DFT results

* AlBN2 (space group P3m1): WC volume 8.2 Å³ per atom
* GaVO4 (gallium vanadate) (space group Cmmm), at 5 gigapascals: SevenNet-l3i5 (machine-learned potential) volume 10.0 Å³ per atom
* MgCdHg2Te4 (space group Pmm2): DFT-PBE volume 36.1 Å³ per atom
* HfSnS4 (space group Imma), (010) in-plane biaxial strain of -1.5%: MACE-MPA-0 (machine-learned potential) volume 23.4 Å³ per atom